Relaxed structures from a DFT study of interstitial H near the interface of amorphous Al2O3 on amorphous Si3N4

They can include metastable forms and reference structures, such as a clean host or a free molecule. Learned potentials proposed many of the starting structures, and made any amorphous part.

A periodic cell (Al52HN72O78Si54, net moment 1 μB), relaxed in HSE06:
257
Lattice="11 0 0 0 11 0 0 0 22.616" pbc="T T T"
Si 0.854 6.193 0.144
O 3.906 7.607 0.095
Si 5.816 1.155 0.172
N 6.533 2.702 0.201
O 0.115 4.725 0.212
N 10.773 1.943 0.406
N 4.523 4.952 0.398
N 0.101 10.244 0.439
O 10.996 7.526 0.507
Si 10.12 8.889 0.708
N 2.317 3.229 0.778
Si 5.979 4.21 0.78
Al 1.986 9.884 0.758
Al 8.896 2.43 0.956
O 8.644 0.653 1.091
Si 3.177 1.736 1.063
H 6.272 7.211 1.09
N 2.138 6.023 1.221
N 1.977 0.607 1.338
Si 3.129 4.632 1.337
N 6.842 9.372 1.321
Si 0.313 0.658 1.508
Si 3.178 7.324 1.56
N 8.788 6.026 1.668
N 6.062 0.528 1.765
Si 7.585 10.811 1.999
N 2.328 8.69 2.099
N 9.442 9.004 2.246
N 6.408 4.687 2.368
Si 5.809 8.248 2.376
N 4.073 1.853 2.53
N 4.491 7.001 2.633
Si 8.683 7.463 2.632
N 8.83 3.178 2.681
Si 8.126 4.75 2.671
Si 4.84 0.336 3.043
N 3.643 4.448 3.02
N 4.793 9.546 2.984
N 10.949 0.297 3.138
Si 5.042 5.441 3.225
N 7.086 7.516 3.283
Si 3.182 9.246 3.465
Si 9.716 10.128 3.59
N 8.137 10.845 3.635
Si 3.379 2.896 3.72
N 2.915 10.943 3.902
Si 1.368 0.811 4.038
N 1.692 2.482 3.962
N 0.354 4.919 4.133
N 9.485 7.215 4.058
Si 8.862 3.121 4.437
N 8.425 4.985 4.444
N 5.618 0.668 4.525
Si 10.142 5.812 4.698
Si 7.221 6.468 4.671
N 5.717 5.634 4.806
Si 7.229 0.453 4.972
Si 0.716 3.556 4.967
N 2.783 8.791 5.124
N 10.052 9.497 5.151
N 7.673 2.207 5.28
N 4.04 2.758 5.341
N 10.236 2.793 5.489
Si 9.332 7.981 5.61
Si 2.757 10.479 5.598
N 1.198 0.213 5.659
Si 4.913 1.364 5.886
N 7.625 7.492 5.965
N 10.252 6.679 6.216
N 7.233 10.313 6.325
Si 10.903 10.409 6.342
Si 5.22 5.521 6.427
N 1.512 3.705 6.501
Si 2.968 7.816 6.481
N 3.844 0.262 6.625
Si 3.183 3.423 6.683
N 4.642 7.226 6.723
Si 7.186 2.902 6.808
N 9.768 0.5 7.031
N 3.797 4.941 7.034
Si 7.186 8.675 7.07
N 6.066 1.625 7.169
Si 10.05 2.165 7.162
N 1.859 6.717 7.223
N 6.29 4.369 7.265
Si 8.394 10.686 7.526
Si 0.181 6.492 7.566
N 8.812 8.98 7.63
N 0.467 9.412 7.606
N 8.633 2.868 7.813
N 3.203 8.969 7.833
N 3.511 2.514 8.117
Si 0.893 3.912 8.125
Si 3.546 0.823 8.218
Si 2.951 5.822 8.231
Si 4.571 7.992 8.239
N 0.266 2.37 8.463
N 10.709 5.059 8.461
N 6.199 8.428 8.546
Si 10.18 8.847 8.601
Si 1.841 9.642 8.621
N 2.061 0.31 8.807
Si 6.281 1.098 8.809
N 7.634 0.03 9.028
Si 6.048 4.05 9.032
N 10.697 7.356 8.962
N 2.162 4.585 9.06
N 4.789 0.47 9.368
N 3.836 6.87 9.379
Si 8.303 3.234 9.472
N 6.716 2.535 9.559
Si 3.274 3.416 9.584
N 7.517 4.798 9.572
Si 1.197 1.524 9.671
Si 10.6 6.021 9.943
N 9.928 9.784 9.949
N 4.677 4.297 9.995
Si 6.207 8.432 10.282
N 1.617 9.139 10.252
Si 8.398 10.318 10.421
N 2.346 2.438 10.619
Al 3.081 8.114 10.684
N 9.362 3.061 10.809
O 6.315 6.743 10.82
N 4.714 9.095 10.824
Si 7.682 5.735 10.884
O 9.228 6.187 10.901
Si 0.31 10.036 10.939
Si 4.597 10.84 10.939
N 0.283 0.822 10.962
Al 4.576 5.804 11.022
O 0.73 5.907 11.059
N 7.489 9.043 11.186
Si 9.852 1.59 11.556
N 8.668 0.418 11.66
O 3.267 0.104 11.91
O 3.44 6.9 11.929
N 5.69 0.424 12.119
Al 2.67 1.756 12.301
Al 9.246 3.99 12.415
O 7.682 4.965 12.411
O 10.989 9.565 12.404
O 4.975 5.183 12.776
Al 0.959 5.799 12.758
Al 7.368 0.309 12.883
Al 7.317 8.466 12.965
O 4.007 2.77 13.06
O 9.818 2.312 13.167
O 10.59 4.692 13.245
O 2.014 4.45 13.339
Al 5.358 1.755 13.425
Al 4.769 10.235 13.399
Al 4.318 7.249 13.452
O 6.178 7.243 13.451
O 1.445 1.709 13.7
O 1.138 7.188 13.708
Al 9.941 9.734 13.695
Al 6.513 5.491 13.779
O 8.89 8.278 13.79
O 7.092 1.776 13.912
Al 0.669 3.372 13.917
Al 3.71 4.407 13.928
O 3.95 8.855 13.898
O 6.633 9.849 13.885
O 8.752 10.914 14.248
O 4.477 0.59 14.469
Al 8.82 1.712 14.833
O 3.822 6.172 14.758
O 0.283 9.875 14.863
Al 1.008 0.541 15.046
O 7.905 5.955 15.003
Al 0.877 8.209 15.005
O 5.968 4.271 15.087
Al 8.827 7.414 15.379
O 8.774 3.422 15.472
O 3.409 3.683 15.634
Al 7.484 10.273 15.552
O 10.513 1.258 15.707
O 0.585 3.569 15.689
O 10.532 7.406 15.951
O 2.342 0.131 16.108
Al 7.476 4.565 16.128
Al 4.267 0.275 16.194
Al 3.095 6.786 16.207
O 2.183 8.301 16.183
O 8.12 8.77 16.317
O 8.179 0.879 16.431
O 6.042 10.726 16.408
Al 4.98 3.478 16.488
Al 10.089 3.589 16.637
O 1.764 5.697 16.59
Al 2.013 3.948 16.687
O 4.877 1.776 16.884
Al 0.183 6.304 17.178
Al 6.618 1.339 17.279
O 6.795 3.236 17.328
O 9.81 5.2 17.325
Al 2.345 9.721 17.267
Al 9.912 0.822 17.357
O 6.833 5.716 17.393
O 4.147 6.907 17.59
O 3.998 10.127 17.584
O 9.601 2.507 17.954
O 4.506 4.19 18.037
Al 5.88 7.021 18.039
O 9.547 10.206 18.087
Al 8.205 8.97 18.211
O 1.51 3.436 18.305
O 6.384 8.657 18.263
O 0.479 0.81 18.354
O 1.373 9.279 18.628
Al 5.412 10.117 18.65
Al 6.267 4.508 18.746
O 6.709 0.402 18.826
O 0.784 6.463 18.81
O 8.961 7.476 18.844
Al 3.798 6.223 19.276
Al 10.992 10.297 19.293
Al 1.472 1.932 19.405
Al 9.204 5.795 19.383
Al 9.177 3.203 19.488
O 5.541 6.113 19.538
Al 4.013 3.384 19.598
O 7.914 4.523 19.559
O 3.257 1.798 19.683
O 10.352 4.481 19.768
Al 1.125 4.83 19.897
O 2.975 4.829 19.945
Al 1.299 7.817 19.873
O 3.129 7.67 20.035
O 5.687 3.461 20.142
O 7.954 9.464 20.159
O 4.499 10.165 20.169
Al 7.901 0.348 20.269
O 8.103 2.136 20.348
O 10.864 8.79 20.41
O 9.773 0.274 20.455
Al 9.212 8.186 20.612
O 1.379 0.539 20.686
Al 3.297 0.341 20.941
O 1.076 3.16 20.904
O 9.095 6.456 21.098
Al 7.168 3.448 21.207
O 1.143 6.325 21.163
Al 4.075 8.693 21.205
O 5.846 8.134 21.453
O 6.744 0.136 21.746
Al 10.923 0.529 21.696
O 2.809 9.762 21.862
Al 7.056 9.316 22.029
O 6.828 5.249 22.232
O 8.77 3.738 22.287
O 8.833 8.754 22.307
N 4.167 1.175 22.39
Al 5.426 6.588 22.447
Al 8.678 5.492 22.523
Si 0.83 3.265 22.551

A periodic cell (Al104HN144O156Si108, net moment 1 μB), relaxed in HSE06:
513
Lattice="11 11 0 -11 11 0 0 0 22.616" pbc="T T T"
Si 0.857 6.19 0.146
O 3.905 7.596 0.105
O 0.108 4.725 0.217
Si -5.165 12.136 0.227
Si 5.814 12.158 0.183
N -4.427 13.688 0.213
N 6.571 13.695 0.218
O 0.109 15.737 0.234
Si 0.862 17.198 0.152
N 4.515 15.866 0.27
N -0.244 1.939 0.411
N 4.526 4.932 0.407
N 0.115 10.242 0.443
N -0.261 12.929 0.415
N 0.101 21.234 0.447
O -0.002 7.521 0.494
O 0 18.526 0.527
Si -0.867 8.891 0.714
Al -9.004 9.895 0.744
Si -0.886 19.884 0.718
N 2.307 3.228 0.785
Al 1.985 9.89 0.777
N 2.287 14.225 0.783
Si -5.014 15.195 0.791
Si 5.983 15.216 0.756
Al -2.129 2.426 0.966
Al -2.197 13.373 0.958
H 6.273 7.204 1.101
O -2.384 11.571 1.102
O 8.629 11.646 1.104
Si -7.825 12.737 1.074
Si 3.164 12.742 1.071
N 2.139 6.019 1.224
N 2.188 17.036 1.182
Si 3.126 4.625 1.345
N 6.828 9.369 1.335
N -9.035 11.612 1.318
Si 3.143 15.622 1.28
N -4.093 9.133 1.383
N 1.968 11.614 1.359
Si 3.295 18.319 1.407
Si 0.305 0.657 1.514
Si 0.296 11.658 1.514
Si 3.175 7.321 1.571
N -2.238 6.054 1.665
N -2.217 17.017 1.675
N 6.044 11.525 1.774
N -4.912 11.581 1.808
N -8.527 8.683 2.019
Si -3.485 10.702 1.983
Si 7.567 10.809 2.012
N 2.327 8.687 2.11
N -4.573 4.673 2.335
N -1.498 8.993 2.265
N -1.567 20.001 2.255
N -6.318 7.005 2.387
Si 5.802 8.246 2.393
N -4.598 15.679 2.379
Si -5.153 8.352 2.518
N 4.069 12.871 2.531
N 4.488 6.996 2.641
Si -2.366 7.507 2.622
N -6.963 12.856 2.554
Si -2.324 18.454 2.637
N -2.164 3.186 2.686
Si -2.862 4.76 2.666
N -2.188 14.161 2.684
Si -2.878 15.738 2.678
N 3.629 4.449 3.032
N 4.788 9.545 3.004
Si -6.09 11.397 3.04
N 3.682 15.484 2.965
N -0.075 0.302 3.143
N -6.181 9.592 3.11
N -0.064 11.316 3.149
Si 4.817 11.341 3.057
Si 5.034 5.434 3.233
Si 5.097 16.468 3.167
N -3.927 7.489 3.348
N 7.081 7.509 3.292
Si 3.175 9.248 3.478
Si -7.821 9.293 3.457
Si -1.293 10.131 3.59
Si 9.698 10.129 3.599
N -2.898 10.787 3.634
N 8.118 10.842 3.646
Si -7.649 13.898 3.736
Si 3.387 13.936 3.707
N -8.166 10.946 3.904
N 2.915 10.952 3.904
N 1.664 2.492 3.979
Si 1.366 11.83 4.034
N 1.702 13.504 3.963
N 0.343 4.927 4.132
N -1.55 7.214 4.057
Si -9.676 11.825 4.066
N 0.356 15.928 4.138
N -1.514 18.213 4.061
Si -2.147 3.125 4.443
N -2.586 4.978 4.45
Si -2.143 14.108 4.439
N 5.605 11.682 4.531
N -2.577 15.98 4.45
N -5.384 11.711 4.55
Si -0.862 5.829 4.694
Si -3.765 6.446 4.71
Si -0.864 16.809 4.705
Si -3.787 17.461 4.679
N -5.305 5.649 4.787
N -5.292 16.631 4.815
Si 0.698 3.57 4.979
Si -3.776 11.441 4.972
Si 7.213 11.457 4.983
Si 0.714 14.563 4.971
N -8.245 8.792 5.113
N 2.771 8.803 5.136
N -0.954 9.502 5.159
N -0.966 20.501 5.162
N -3.317 13.194 5.295
N 7.663 13.212 5.285
N 4.038 13.788 5.338
N -6.986 13.767 5.356
N -0.778 2.8 5.5
N -0.764 13.796 5.492
Si -1.676 7.984 5.603
Si -8.28 10.486 5.597
Si 2.747 10.494 5.602
Si -1.676 18.977 5.607
N -9.835 11.234 5.692
N 1.189 11.226 5.657
Si -6.106 12.377 5.903
Si 4.901 12.386 5.887
N -3.374 7.478 6.004
N -3.381 18.492 5.97
N -0.745 6.69 6.213
N -0.759 17.679 6.223
N -3.781 10.313 6.34
N 7.214 10.315 6.335
Si -0.104 10.417 6.344
Si 5.208 5.521 6.436
Si 5.199 16.531 6.415
Si -0.123 21.414 6.361
N 1.493 3.725 6.513
Si 2.958 7.826 6.492
N 1.504 14.713 6.508
Si 2.951 18.828 6.48
N -7.182 11.267 6.625
N 3.83 11.284 6.626
Si 3.163 3.432 6.696
N -6.373 7.236 6.72
N 4.631 7.23 6.728
Si 3.175 14.436 6.687
Si -3.82 13.899 6.812
Si 7.176 13.914 6.812
N -1.241 11.505 7.04
N 9.743 11.508 7.046
N 3.785 15.954 7.043
N 3.786 4.946 7.05
Si -3.816 8.676 7.089
Si 7.176 8.674 7.075
Si -0.965 2.172 7.172
N 1.849 6.728 7.236
N -4.95 12.633 7.185
N 6.055 12.638 7.173
Si -0.958 13.169 7.165
N 1.844 17.727 7.232
N -4.72 15.369 7.269
N 6.28 15.387 7.262
Si -2.618 10.695 7.537
Si 8.371 10.691 7.539
Si 0.169 6.503 7.573
N 0.461 9.424 7.615
Si 0.167 17.498 7.576
N 0.448 20.415 7.621
N -2.2 8.995 7.656
N 8.792 8.989 7.65
N -2.379 2.883 7.822
N -7.813 8.976 7.836
N 3.198 8.98 7.842
N -2.375 13.871 7.82
Si 0.876 3.922 8.137
N -7.511 13.517 8.126
N 3.504 13.527 8.123
Si 0.885 14.918 8.131
Si 2.938 5.829 8.243
Si -6.442 7.998 8.24
Si 4.562 7.996 8.245
Si -7.472 11.824 8.221
Si 3.536 11.835 8.222
Si 2.939 16.834 8.239
N 0.252 2.378 8.474
N -0.306 5.071 8.471
N 0.259 13.376 8.47
N -0.3 16.063 8.47
N -4.816 8.433 8.56
N 6.189 8.43 8.553
Si -0.826 8.861 8.611
Si -9.174 9.644 8.63
Si 1.834 9.651 8.63
Si -0.838 19.85 8.615
N -8.955 11.313 8.818
N 2.054 11.32 8.816
Si -4.732 12.106 8.822
Si 6.268 12.112 8.815
N -0.314 7.367 8.97
N -3.377 11.041 9.042
N 7.616 11.041 9.041
Si -4.962 15.053 9.036
Si 6.036 15.068 9.033
N -0.323 18.358 8.974
N 2.148 4.592 9.073
N 2.152 15.595 9.068
N 3.825 6.877 9.388
N -6.227 11.476 9.376
N 4.777 11.48 9.372
N 3.825 17.88 9.387
Si -2.711 3.248 9.481
Si -2.707 14.24 9.477
Si 3.261 3.421 9.592
N -3.499 4.812 9.589
N -4.294 13.542 9.573
N 6.701 13.551 9.562
Si 3.265 14.427 9.591
N -3.494 15.805 9.573
Si 1.184 1.531 9.678
Si 1.189 12.532 9.678
Si -0.414 6.033 9.952
N -1.079 9.793 9.963
N -6.334 15.302 10.001
N 4.667 15.309 10.005
Si -0.41 17.021 9.953
N -1.084 20.788 9.964
Si -4.806 8.441 10.296
Si 6.197 8.438 10.288
N 1.61 9.148 10.261
N 1.606 20.142 10.263
Si -2.61 10.327 10.432
Si 8.386 10.326 10.429
N 2.336 2.442 10.629
N 2.34 13.447 10.627
Al -7.928 8.117 10.696
Al 3.072 8.121 10.692
N -1.655 3.072 10.821
O 6.304 6.748 10.829
O -4.698 6.752 10.845
N -6.298 9.104 10.845
N 4.705 9.103 10.834
N -1.647 14.067 10.815
Si -3.33 5.744 10.907
O -1.784 6.193 10.917
Si -6.414 10.848 10.947
Si 4.586 10.847 10.94
Si -3.332 16.737 10.889
O -1.781 17.173 10.919
Si 0.301 21.044 10.949
N 0.269 0.832 10.97
Al 4.562 5.809 11.027
Si 0.303 10.043 10.951
N 0.279 11.831 10.974
Al 4.573 16.809 11.04
O 0.715 5.915 11.069
O 0.721 16.91 11.069
N 7.481 9.046 11.192
N -3.523 9.053 11.202
Si -1.162 1.599 11.563
Si -1.154 12.598 11.564
N -2.338 11.427 11.673
N 8.653 11.429 11.665
O 3.428 6.905 11.936
O -7.739 11.109 11.931
O 3.259 11.109 11.917
O 3.439 17.903 11.944
N -5.319 11.432 12.127
N 5.681 11.429 12.121
Al -8.341 12.762 12.31
Al 2.653 12.758 12.309
Al -1.766 3.999 12.428
O -3.325 4.985 12.445
O -0.019 9.571 12.416
Al -1.766 15.007 12.411
O -3.337 15.965 12.415
O -0.011 20.583 12.42
O 4.96 5.189 12.785
Al 0.948 5.803 12.767
O 4.968 16.176 12.807
Al 0.942 16.801 12.769
Al -3.642 11.311 12.891
Al 7.357 11.31 12.887
Al -3.7 8.473 12.982
Al 7.311 8.463 12.968
O -7.004 13.771 13.075
O 3.99 13.77 13.082
O -1.199 2.319 13.178
O -1.176 13.327 13.176
O 2.004 4.453 13.348
O -0.421 4.697 13.259
O -0.432 15.708 13.255
Al -6.255 10.244 13.399
Al 4.756 10.231 13.393
Al -5.649 12.759 13.437
Al 5.343 12.75 13.428
O 1.989 15.446 13.355
O -4.835 7.247 13.477
Al 4.309 7.245 13.46
O 6.171 7.242 13.461
Al -6.696 7.259 13.474
O 1.433 1.712 13.708
O 1.123 7.189 13.72
Al -1.072 9.735 13.706
O 1.432 12.707 13.71
O 1.137 18.193 13.713
Al -1.061 20.728 13.711
Al -4.505 5.499 13.822
O -2.127 8.279 13.81
Al -4.499 16.49 13.786
O -2.115 19.274 13.796
Al 0.659 3.377 13.926
Al 3.699 4.41 13.939
O -7.068 8.865 13.913
O 3.943 8.852 13.905
O 6.627 9.848 13.884
O -4.384 9.857 13.902
O -3.915 12.78 13.92
O 7.077 12.777 13.922
Al 0.628 14.363 13.915
Al 3.682 15.409 13.938
O -2.261 10.915 14.257
O 8.747 10.913 14.25
O -6.519 11.591 14.488
O 4.467 11.583 14.469
O 3.811 6.171 14.769
Al -2.196 12.711 14.844
Al 8.806 12.718 14.834
O 3.817 17.175 14.781
O 0.27 9.873 14.876
O 0.279 20.867 14.885
Al 0.864 8.208 15.018
Al -10.003 11.541 15.05
O -3.104 16.95 15.01
Al 0.884 19.201 15.02
O -3.137 5.982 15.09
Al 0.997 11.538 15.053
O -5.046 15.269 15.095
O 5.964 15.291 15.157
Al -2.19 7.437 15.41
Al -2.176 18.405 15.382
O -2.247 3.429 15.486
Al 7.482 10.262 15.546
O -2.243 14.418 15.484
O 3.397 3.681 15.645
Al -3.538 10.279 15.57
O -0.497 1.262 15.711
O 0.573 3.569 15.698
O -0.499 12.258 15.714
O 0.556 14.569 15.689
O 3.392 14.691 15.661
O -0.482 7.407 15.966
O -0.47 18.398 15.956
O -8.672 11.132 16.113
O 2.337 11.13 16.111
Al -3.537 15.562 16.135
Al -3.526 4.581 16.188
Al 3.08 6.782 16.217
O 2.177 8.301 16.188
Al -6.748 11.268 16.208
Al 4.262 11.268 16.192
Al 3.104 17.77 16.243
O 2.193 19.284 16.203
O -2.902 8.784 16.34
O 8.116 8.762 16.321
O 6.04 10.717 16.4
O -2.844 11.878 16.435
O 8.176 11.871 16.43
O -4.977 10.698 16.462
Al -6.032 14.471 16.497
Al 4.955 14.475 16.503
Al -0.922 3.582 16.641
O 1.744 5.695 16.593
O 1.759 16.688 16.6
Al 2.002 3.948 16.698
Al -0.932 14.582 16.652
Al 1.975 14.936 16.689
O -6.13 12.769 16.894
O 4.883 12.773 16.876
Al 0.163 6.301 17.19
Al 0.173 17.295 17.184
O -1.217 5.191 17.337
Al -8.683 9.723 17.272
Al 2.343 9.723 17.27
Al -4.39 12.341 17.306
Al 6.615 12.305 17.272
O -4.218 14.234 17.338
O -1.203 16.197 17.332
Al -1.088 11.813 17.365
Al 9.901 11.82 17.358
O 6.823 14.196 17.355
O -4.172 16.712 17.404
O -4.212 5.679 17.565
O 4.134 6.9 17.6
O -7.032 10.114 17.593
O 3.996 10.13 17.589
O 4.148 17.828 17.654
O -1.406 2.504 17.961
Al 5.868 7.014 18.044
O -1.412 13.495 17.968
O -6.502 15.184 18.047
O -1.428 10.19 18.061
O 9.52 10.213 18.097
O 4.551 15.159 18.096
Al -5.157 6.977 18.237
Al -2.797 8.968 18.23
Al 8.193 8.962 18.214
O 1.507 3.431 18.316
O -4.642 8.613 18.307
O 6.373 8.651 18.266
O 1.492 14.427 18.309
O 0.463 0.813 18.366
O 0.484 11.807 18.359
O 1.382 9.276 18.632
Al -5.583 10.114 18.619
O 1.309 20.276 18.603
Al 5.401 10.107 18.668
Al 6.31 15.33 18.742
O 0.784 6.454 18.814
O -2.037 7.452 18.825
O -4.295 11.396 18.841
O 6.699 11.393 18.832
Al -4.745 15.5 18.755
O 0.8 17.449 18.809
O -2.05 18.468 18.849
Al 3.793 6.22 19.291
Al -0.012 10.288 19.287
Al 3.646 17.235 19.294
Al -0.037 21.301 19.298
Al 1.47 1.923 19.418
Al -1.8 5.784 19.385
Al 1.464 12.925 19.418
Al -1.832 16.783 19.389
Al -1.793 3.181 19.51
O 5.536 6.108 19.545
Al -1.834 14.176 19.511
O -3.085 4.49 19.603
Al -6.992 14.381 19.611
O -3.102 15.501 19.569
O -7.744 12.796 19.693
O 3.252 12.801 19.7
Al 4.007 14.38 19.652
O -0.646 4.479 19.775
O -5.647 6.172 19.842
O -0.675 15.477 19.768
Al 1.127 4.826 19.907
Al 1.301 7.811 19.872
Al 1.081 15.815 19.921
Al 1.251 18.829 19.865
O 2.973 4.824 19.958
O 3.128 7.669 20.048
O 2.93 15.803 19.97
O 3.064 18.732 19.99
O -3 9.457 20.085
O 7.942 9.456 20.165
O -6.486 10.173 20.153
O 4.491 10.161 20.183
O 5.696 14.436 20.191
O -5.322 14.456 20.155
Al -3.11 11.308 20.299
Al 7.898 11.329 20.278
O -0.127 8.782 20.4
O -1.221 11.271 20.449
O -2.914 13.107 20.363
O 8.12 13.114 20.358
O -0.163 19.792 20.419
O 9.772 11.263 20.471
Al -1.782 8.196 20.601
Al -1.81 19.175 20.624
O -9.614 11.529 20.694
O 1.385 11.539 20.701
O 1.065 3.151 20.912
O 1.035 14.154 20.917
Al 3.291 11.339 20.96
Al -7.676 11.355 20.954
O -1.915 6.463 21.09
O -1.923 17.447 21.103
O 1.146 6.313 21.163
Al -6.909 8.716 21.165
Al 4.073 8.687 21.224
Al -3.834 14.437 21.211
Al 7.212 14.42 21.228
O 1.118 17.326 21.161
O -5.098 8.11 21.471
O 5.843 8.127 21.464
Al -0.069 0.523 21.705
Al -0.082 11.521 21.701
Al -5.685 6.354 21.846
O -4.25 11.07 21.796
O 6.737 11.131 21.755
O -8.145 9.772 21.873
O 2.823 9.766 21.89
Al 7.046 9.31 22.05
O -4.175 5.278 22.209
Al -3.942 9.25 22.173
O -4.171 16.238 22.244
O -2.23 3.757 22.296
O -2.132 8.789 22.28
O -2.222 14.721 22.277
O -2.176 19.747 22.319
N -6.814 12.19 22.409
N 4.165 12.195 22.396
Al -2.308 5.513 22.527
Al 5.428 6.576 22.465
O -7.095 7.463 22.485
Al -2.314 16.47 22.532
Si 0.82 3.26 22.562
Si 0.789 14.257 22.571
